Relaxed structures from a DFT study of a single Al adatom at an A step (with a square microfacet), with Cu in every second site of its edge, of Al(111)

They can include metastable forms and reference structures, such as a clean host or a free molecule. Learned potentials proposed many of the starting structures, and made any amorphous part.

A clean slab (Al78Cu2), relaxed in r2SCAN+rVV10 with the first 40 atoms held:
80
Lattice="11.284 0 0 0 11.6313 0 0 0 24.7" pbc="T T F"
Al 0 1.368 2
Al 2.821 1.368 2
Al 5.642 1.368 2
Al 8.463 1.368 2
Al 1.411 10.605 2.484
Al 4.231 10.605 2.484
Al 7.053 10.605 2.484
Al 9.874 10.605 2.484
Al 0 8.21 2.968
Al 2.821 8.21 2.968
Al 5.642 8.21 2.968
Al 8.463 8.21 2.968
Al 1.411 5.816 3.451
Al 4.231 5.816 3.451
Al 7.053 5.816 3.451
Al 9.874 5.816 3.451
Al 0 3.421 3.935
Al 2.821 3.421 3.935
Al 5.642 3.421 3.935
Al 8.463 3.421 3.935
Al 1.411 1.026 4.419
Al 4.231 1.026 4.419
Al 7.053 1.026 4.419
Al 9.874 1.026 4.419
Al 0 10.263 4.903
Al 2.821 10.263 4.903
Al 5.642 10.263 4.903
Al 8.463 10.263 4.903
Al 1.411 7.868 5.387
Al 4.231 7.868 5.387
Al 7.053 7.868 5.387
Al 9.874 7.868 5.387
Al 0 5.473 5.87
Al 2.821 5.473 5.87
Al 5.642 5.473 5.87
Al 8.463 5.473 5.87
Al 1.411 3.079 6.354
Al 4.231 3.079 6.354
Al 7.053 3.079 6.354
Al 9.874 3.079 6.354
Al 2.822 0.662 6.882
Al 5.641 0.662 6.882
Al 8.464 0.662 6.882
Al 11.283 0.662 6.882
Al 1.411 9.913 7.325
Al 4.231 9.92 7.334
Al 7.053 9.913 7.325
Al 9.874 9.92 7.334
Al 0.002 7.529 7.797
Al 2.819 7.529 7.797
Al 5.644 7.529 7.797
Al 8.461 7.529 7.797
Al 1.411 5.138 8.27
Al 4.231 5.123 8.265
Al 7.053 5.138 8.27
Al 9.874 5.123 8.265
Al 0.025 2.73 8.719
Al 2.796 2.73 8.719
Al 5.667 2.73 8.719
Al 8.438 2.73 8.719
Al 1.411 0.286 9.397
Al 7.053 0.286 9.397
Al 4.231 0.37 9.466
Al 9.874 0.37 9.466
Al 2.829 9.561 9.795
Al 5.635 9.561 9.795
Al 8.471 9.561 9.795
Al 11.277 9.561 9.795
Al 1.411 7.188 10.243
Al 4.231 7.187 10.23
Al 7.053 7.188 10.243
Al 9.874 7.187 10.23
Cu 4.231 2.713 10.737
Cu 9.874 2.713 10.737
Al 0.003 4.811 10.685
Al 2.818 4.811 10.685
Al 5.645 4.811 10.685
Al 8.46 4.811 10.685
Al 1.411 2.447 11.087
Al 7.053 2.447 11.087

A clean slab (Al78Cu2), relaxed in PBEsol with the first 40 atoms held:
80
Lattice="11.3542 0 0 0 11.7036 0 0 0 24.8536" pbc="T T F"
Al 0 1.377 2.012
Al 2.839 1.377 2.012
Al 5.677 1.377 2.012
Al 8.516 1.377 2.012
Al 1.419 10.671 2.499
Al 4.258 10.671 2.499
Al 7.096 10.671 2.499
Al 9.935 10.671 2.499
Al 0 8.261 2.986
Al 2.839 8.261 2.986
Al 5.677 8.261 2.986
Al 8.516 8.261 2.986
Al 1.419 5.852 3.473
Al 4.258 5.852 3.473
Al 7.096 5.852 3.473
Al 9.935 5.852 3.473
Al 0 3.442 3.96
Al 2.839 3.442 3.96
Al 5.677 3.442 3.96
Al 8.516 3.442 3.96
Al 1.419 1.033 4.447
Al 4.258 1.033 4.447
Al 7.096 1.033 4.447
Al 9.935 1.033 4.447
Al 0 10.327 4.933
Al 2.839 10.327 4.933
Al 5.677 10.327 4.933
Al 8.516 10.327 4.933
Al 1.419 7.917 5.42
Al 4.258 7.917 5.42
Al 7.096 7.917 5.42
Al 9.935 7.917 5.42
Al 0 5.508 5.907
Al 2.839 5.508 5.907
Al 5.677 5.508 5.907
Al 8.516 5.508 5.907
Al 1.419 3.098 6.394
Al 4.258 3.098 6.394
Al 7.096 3.098 6.394
Al 9.935 3.098 6.394
Al 2.842 0.657 6.924
Al 5.673 0.657 6.924
Al 8.52 0.657 6.924
Al 11.35 0.657 6.924
Al 1.419 9.971 7.37
Al 4.258 9.979 7.38
Al 7.096 9.971 7.37
Al 9.935 9.979 7.38
Al 0.003 7.567 7.836
Al 2.836 7.567 7.836
Al 5.68 7.567 7.836
Al 8.513 7.567 7.836
Al 4.258 5.145 8.309
Al 9.935 5.145 8.309
Al 1.419 5.163 8.317
Al 7.096 5.163 8.317
Al 0.026 2.733 8.758
Al 2.812 2.733 8.758
Al 5.703 2.733 8.758
Al 8.49 2.733 8.758
Al 1.419 0.266 9.453
Al 7.096 0.266 9.453
Al 4.258 0.37 9.563
Al 9.935 0.37 9.563
Al 2.849 9.604 9.843
Al 5.667 9.604 9.843
Al 8.526 9.604 9.843
Al 11.344 9.604 9.843
Al 1.419 7.213 10.295
Al 4.258 7.205 10.278
Al 7.096 7.213 10.295
Al 9.935 7.205 10.278
Al 0.004 4.813 10.741
Al 2.834 4.813 10.741
Al 5.681 4.813 10.741
Al 8.512 4.813 10.741
Cu 4.258 2.717 10.77
Cu 9.935 2.717 10.77
Al 1.419 2.427 11.133
Al 7.096 2.427 11.133

A clean slab (Al78Cu2), relaxed in RPBE with the first 40 atoms held:
80
Lattice="11.4993 0 0 0 11.8532 0 0 0 25.1713" pbc="T T F"
Al 0 1.395 2.038
Al 2.875 1.395 2.038
Al 5.75 1.395 2.038
Al 8.625 1.395 2.038
Al 1.437 10.807 2.531
Al 4.312 10.807 2.531
Al 7.187 10.807 2.531
Al 10.062 10.807 2.531
Al 0 8.367 3.024
Al 2.875 8.367 3.024
Al 5.75 8.367 3.024
Al 8.625 8.367 3.024
Al 1.437 5.927 3.517
Al 4.312 5.927 3.517
Al 7.187 5.927 3.517
Al 10.062 5.927 3.517
Al 0 3.486 4.01
Al 2.875 3.486 4.01
Al 5.75 3.486 4.01
Al 8.625 3.486 4.01
Al 1.437 1.046 4.503
Al 4.312 1.046 4.503
Al 7.187 1.046 4.503
Al 10.062 1.046 4.503
Al 0 10.459 4.996
Al 2.875 10.459 4.996
Al 5.75 10.459 4.996
Al 8.625 10.459 4.996
Al 1.437 8.018 5.489
Al 4.312 8.018 5.489
Al 7.187 8.018 5.489
Al 10.062 8.018 5.489
Al 0 5.578 5.982
Al 2.875 5.578 5.982
Al 5.75 5.578 5.982
Al 8.625 5.578 5.982
Al 1.437 3.138 6.475
Al 4.312 3.138 6.475
Al 7.187 3.138 6.475
Al 10.062 3.138 6.475
Al 2.876 0.665 7.007
Al 5.748 0.665 7.007
Al 8.626 0.665 7.007
Al 11.498 0.665 7.007
Al 1.437 10.098 7.457
Al 4.312 10.103 7.464
Al 7.187 10.098 7.457
Al 10.062 10.103 7.464
Al 0.003 7.658 7.928
Al 2.872 7.658 7.928
Al 5.753 7.658 7.928
Al 8.621 7.658 7.928
Al 1.437 5.221 8.418
Al 4.312 5.202 8.412
Al 7.187 5.221 8.418
Al 10.062 5.202 8.412
Al 0.025 2.759 8.876
Al 2.849 2.759 8.876
Al 5.775 2.759 8.876
Al 8.599 2.759 8.876
Al 1.437 0.265 9.585
Al 4.312 0.348 9.641
Al 7.187 0.265 9.585
Al 10.062 0.348 9.641
Al 2.884 9.718 9.954
Al 5.741 9.718 9.954
Al 8.633 9.718 9.954
Al 11.491 9.718 9.954
Al 1.437 7.301 10.415
Al 4.312 7.292 10.397
Al 7.187 7.301 10.415
Al 10.062 7.292 10.397
Al 0.007 4.877 10.873
Al 2.868 4.877 10.873
Al 5.757 4.877 10.873
Al 8.617 4.877 10.873
Cu 4.312 2.728 10.953
Cu 10.062 2.728 10.953
Al 1.437 2.46 11.293
Al 7.187 2.46 11.293
